S segregated at the Σ9 (221)[1-10] symmetric tilt grain boundary in fcc Cu, Cu-site substitution at the site of greatest compression, GB area per solute 0.77 nm² by r²SCAN (remark: this method missed its lab check) -> dopant or impurity segregation energy, bulk Cu substitutional site as zero (negative if trapped) 0.08 eV